First-principles data

Al2 Ga1 Lu2 N5 (R-3m, #166), -3.6% uniaxial strain along [1-100] by DFT-PBEsol → lowest optical phonon frequency at Γ (imaginary shown as negative) 58.53 cm^-1, orientationally averaged electronic relative permittivity εr,∞ 8.080, n_avg (long-wavelength limit, mean over directions) 2.843
silicon tetrafluoride (I-43m, #217), at 6 GPa by DFT (LDA) → lowest optical phonon frequency at Γ (imaginary shown as negative) 212.0 cm^-1